Computed values

amorphous Al2O3 between TiN(001) electrodes with 5.2 more O per nm², Ti atom (bonded to 6 O at 1.89 to 2.21 Å and 1 N at 2.16 Å; bonded to the added O; 2.0 Å into the amorphous Al2O3 from the electrode's outer plane) at interstitial O (2.1 Å into the amorphous Al2O3 from the electrode's outer plane) in a stack by LAK ΔSCF on r2SCAN geometries (remark: atoms' shifts narrowly missed their lab check; one small model of the interface; the stack has a lower, rebuilt form; includes a wider rearrangement of the stack; atoms move off their sites; a final state screened by an electron from the metal, up to 1 eV under the poorly screened one) → Ti 2p core-level shift relative to the same atom in the defect-free structure 0.60 eV
metal-insulator-metal stack (amorphous HfO$_2$, TiN(001) electrodes, O excess of 5.2 atoms/nm²), Ti atom (bonded to 5 N at 1.93 to 2.12 Å; 2.4 Å from the defect's centre; 0.3 Å into the electrode from the electrode's outer plane) at an O vacancy (2.1 Å into the amorphous HfO2 from the electrode's outer plane) in a stack by PBEsol ΔSCF on r2SCAN geometries (remark: atoms' shifts narrowly missed their lab check; one small model of the interface; the stack has a lower, rebuilt form) → Ti 2p core-level shift relative to the same atom in the defect-free structure -0.51 eV, initial-state contribution to the Ti 2p core-level shift relative to the same atom without the defect -0.05 eV, final-state (screening) contribution to the Ti 2p binding energy shift relative to the same atom in the defect-free structure -0.46 eV
anatase titania [I4$_1$/amd], Ti-site Al, charge -1, atom: Ti with 6 O at 1.87 to 2.00 Å, 3.7 Å from the defect by PBEsol ΔSCF on r2SCAN geometries (remark: such values missed their lab check, which had only other elements) → ΔE$_B$(Ti 2p) relative to the perfect crystal -0.12 eV
orthorhombic Hf0.5Zr0.5O2 between TiN(111) electrodes with 5.6 more O per nm², Ti atom (bonded to 3 N at 2.08 to 2.12 Å, 1 H at 2.14 Å and 3 O at 2.20 to 2.44 Å; bonded to the added H; in the electrode's outer plane that the polarization points away from) at interstitial H (2.2 Å into the orthorhombic Hf0.5Zr0.5O2 from the electrode's outer plane that the polarization points away from) in a stack by LAK ΔSCF on r2SCAN geometries (remark: atoms' shifts narrowly missed their lab check; one small model of the interface; the oxide has a head-to-head domain wall) → Ti 2p core-level shift relative to the same atom in the defect-free structure 0.04 eV